{"formula": "silanol-terminated SiO2(101) in the α-cristobalite structure, αOH = 4.9 OH/nm² (single silanols only)", "case": "reaction O-H* + O-AlCl2* → (O)2AlCl* + HCl (later ligand exchange; following O-H* + AlCl3 → O-AlCl2* + HCl; the grafted Al is bonded to one O and one OH of the surface), 1.63 nm² surface cell", "xc": "transition-state theory on r²SCAN+rVV10", "remark": "this method missed its lab check on barriers; a lower path may exist; the products lie above the transition state", "common logarithm of the reaction rate constant over the barrier (s⁻¹) at T = 100 °C": -2.7, "common logarithm of the reaction rate constant over the barrier (s⁻¹) at T = 200 °C": 0.7, "common logarithm of the reaction rate constant over the barrier (s⁻¹) at T = 300 °C": 2.9, "common logarithm of the reaction rate constant over the barrier (s⁻¹) at T = 400 °C": 4.5}
{"formula": "2×1-reconstructed Si(001), otherwise H-terminated", "case": "reaction BH2* + H* → BH* + H2(g) (elimination from an adsorbed fragment; the group's H leaves with the other site's H) at the two atoms of one dimer (Si-BH2 and Si-H), 2.36 nm² surface cell", "xc": "transition-state theory on HSE06-D3(BJ)//r²SCAN+rVV10", "remark": "not checked against measurements", "common logarithm of the reaction rate constant over the barrier (s⁻¹) at T = 400 °C": -7.0, "common logarithm of the reaction rate constant over the barrier (s⁻¹) at T = 600 °C": -2.4, "common logarithm of the reaction rate constant over the barrier (s⁻¹) at T = 800 °C": 0.6, "common logarithm of the reaction rate constant over the barrier (s⁻¹) at T = 1000 °C": 2.6}
{"formula": "otherwise H-passivated Si(001)-2×1 surface with non-rebonded SB steps", "case": "reaction CH3* + H* → CH4(g) (recombinative desorption) at two neighbouring atoms of a step's edge (Si-CH3 and Ge-H), 4.73 nm² surface cell", "xc": "transition-state theory on RPBE//r²SCAN+rVV10", "remark": "r2SCAN+rVV10 missed its lab check on barriers; a spin crossing wasn't calculated; a state with two lone dangling bonds may have a lower, spin-polarized form", "common logarithm of the reaction rate constant over the barrier (s⁻¹) at T = 400 °C": -5.6, "common logarithm of the reaction rate constant over the barrier (s⁻¹) at T = 600 °C": -1.3, "common logarithm of the reaction rate constant over the barrier (s⁻¹) at T = 800 °C": 1.4, "common logarithm of the reaction rate constant over the barrier (s⁻¹) at T = 1000 °C": 3.2}